r2SCAN+rVV10 predicts that the etch step (*Si)GeCl3 + HCl(g) → *SiH + GeCl4(g) (HCl breaking the last Ge-Si back bond; once the site has reacted with 2 Cl2; Ge in place of the reacting Si atom) on mono-Cl-terminated Si(100)-(2×1) (one Cl bonded to each dimer atom) (A = 1.18 nm² per surface cell) (remark: includes the strain of a crowded layer) has an equilibrium length of the newly formed Si-H bond in the optimized product structure of 1.47 Å.